Cd<sub>5</sub>ZnP<sub>2</sub>BiAs (space group Amm2) by PBE+D3 (remark: doubtful: it includes the strain energy of another functional's geometry) → mixing enthalpy with respect to Cmmm Cd<sub>5</sub>ZnP<sub>2</sub>As<sub>2</sub> and Cmmm Cd<sub>5</sub>ZnP<sub>2</sub>Bi<sub>2</sub> -9.760 meV atom⁻¹